coesite (SiO2) (biaxial ε∥ = +0.8%, (010) plane) was studied in r2SCAN, where its direction-averaged hole mass mh (harmonic mean) equals 3.699 m_0, its elastic strain energy equals 0.889 meV per atom and its direction-averaged in-plane stress σip (positive for tension) equals 1.994 GPa.
Within LDA, Mn3AsCl2Br (Pm) (biaxial ε∥ = -0.5%, (010) plane) is found to have a N(E) within ~0.2 eV of EF of 0.743 states/eV per atom, a spin polarization P close to the Fermi level of -89.28 % and a largest local magnetic moment (spin contribution) of 4.461 μ_B.
Within rev-vdW-DF2, AgNCO (Pm) is found to have a volume per atom of 13.7 Å3/atom.
Within HSE06, InAlPSb (P21/m) (-2% biaxial strain in the (001) plane) (remark: doubtful) is found to have an elastic strain energy of 6.495 meV per atom.
ZrTiGe2O8 (I-4) (biaxial ε∥ = -1.2%, (001) plane) was studied in optB88-vdW (remark: doubtful), where its direction-averaged hole mass mh (harmonic mean) equals 1.620 m_0.
LaF3 (P63/m) was studied in HSEsol, where its calculated direct gap Eg,dir equals 9.887 eV. In experiments on LaF3 (P-3c1), the band gap is 9.7 eV.
Within HSE06, CdHg3Se3Te (Amm2) is found to have an E_form of -0.39 eV atom⁻¹.
Ti4Ru3Cu (Pmmm) was studied in r2SCAN, where its volume per atom equals 14.4 Å3/atom.
monoclinic AgSbS2 (C2/c) (biaxial ε∥ = +2.4%, (100) plane) was studied in PBEsol, where its electron effective mass equals 0.67 m_0.
Mg2Hg6S5Se3 (P3m1) (biaxial ε∥ = +2.4%, (11-20) plane) was studied in r2SCAN, where its out-of-plane strain normal to (11-20) equals -2.617 %.
Cu5Au2Al (I4/mmm) was studied in r2SCAN, where its N(E) within ~0.2 eV of EF equals 0.278 states/eV per atom, its single-crystal elastic constant C11 equals 245.9 GPa, its single-crystal elastic constant C12 equals 60.24 GPa, its single-crystal elastic constant C13 equals 148.3 GPa, its single-crystal elastic constant C33 equals 184.6 GPa and its single-crystal elastic constant C44 equals 86.67 GPa.
Within SOGGA, CoPt12Ni3 (P4/mmm) (on the lattice of CoPt12Pd3) is found to have a net spin moment of 0.38 Bohr magnetons per atom.
Within CHGNet 0.3.0 (machine-learned potential), H8Mn3P2O12 (P21/c) (remark: not the ground state) is found to have a wavenumber of the lowest-lying optical phonon at the Brillouin zone centre (negative if imaginary) of 56.73 1/cm.
PbCd2ZnSe4 (P1) was studied in LDA, where its direction-averaged hole mass mh (harmonic mean) equals 0.555 m_0.
Within r2SCAN+D3(BJ)-ATM, KV2S2O (P4/mmm) is found to have a volume per atom of 17.8 Å3/atom.
C26H26Br2N2O3 (P-1) was studied in HISS, where its calculated Eg equals 1.74 eV.
KCuC2 (P4/mmm) was studied in HSE06, where its onset energy of strong light absorption (abs. coeff. 10/μm) equals 3.478 eV, its spectral reflectance at 589 nm equals 9.006 %, its real part of the complex refractive index at 589 nm equals 1.857, its k at 589 nm equals 0.000, its real part of the complex refractive index at 193 nm equals 1.297 and its k at 193 nm equals 0.494.
ScInS2 (P63/mmc) was studied in PBEsol (remark: doubtful: the gap is so narrow that the bands may be inverted), where its direction-averaged hole mass mh (harmonic mean) equals 0.253 m_0.
Within HSE06, NbTa5Mo6 (Immm) (+1.8% shear strain between [001] and [010]) is found to have a calculated Eg of 0.00 eV.
YBO2Se (Cmc21) was studied in SG4, where its calculated direct gap Eg,dir equals 2.776 eV.
Within PBEsol, KCuH3 (I4/mmm) (remark: doubtful: the gap is so narrow that the bands may be crossed or inverted) is found to have a calculated Eg of 0.04 eV.
Within MS-B86bl, Sn5SiGe6 (P3m1) (remark: doubtful: it includes the strain energy of another functional's geometry) is found to have an E_form of 0.08 eV atom⁻¹.
NiAuAgIn (I-4m2) (at p = 6 GPa) was studied in PET-OMat-S (machine-learned potential), where its volume per atom equals 16.1 Å3/atom.
Within SOGGA11, Ca2LaYMg4Si4 (C2/m) (remark: doubtful: it includes the strain energy of another functional's geometry) is found to have an E_form of -0.45 eV atom⁻¹.
Within r2SCAN, Cd6S2Se3Te (Cm) (biaxial ε∥ = +0.8%, (001) plane) is found to have an elastic strain energy of 0.674 meV per atom and a direction-averaged in-plane stress σip (positive for tension) of 0.468 GPa.
Within MACE-MPA-0 (machine-learned potential), BaSn2O3 (C2/c) is found to have an E_form of -1.94 eV atom⁻¹.
Within TASK, Cd2Hg2SSe3 (P3m1) is found to have a direction-averaged hole mass mh (harmonic mean) of 0.228 m_0.
Pt4NiAg (P4/mmm) (spins ferromagnetic) was studied in AM05, where its N(E) within ~0.4 eV of EF equals 1.265 states/eV per atom, its spin polarization P close to the Fermi level equals -17.62 % and its largest local magnetic moment (spin contribution) equals 0.747 μ_B.
Sc3IrRhPb (I4/mmm) was studied in optB88-vdW, where its calculated Eg equals 0.00 eV.
Within GW (G0W0@r2SCAN), Mg3ZnCd2S4Se2 (P1) is found to have a calculated direct gap Eg,dir of 3.680 eV.
Ge4Sn2S3Te3 (P3m1) was studied in PET-MAD-S 1.6 (machine-learned potential), where its E_form equals -0.15 eV atom⁻¹.
TaNb5C6 (R32) was studied in PBEsol, where its volume per atom equals 12.9 Å3/atom.